Task: estimate the DD-PBE0 on HSE06 geometries result for the complex formed by a Si dopant on an Al site and a Ti dopant on an Al site in aluminum nitride (AlN) (charge -1, spin 3/2, about C1 symmetry, nucleus: Al with 4 N at 1.89 to 1.96 Å, 2.87 Å from the atom with the most spin) (remark: the isotropic part lacks core polarization).
Answer: ²⁷Al isotropic hyperfine coupling constant 14.9 MHz and ²⁷Al anisotropic hyperfine constant b (A∥ = a + 2b) 4.10 MHz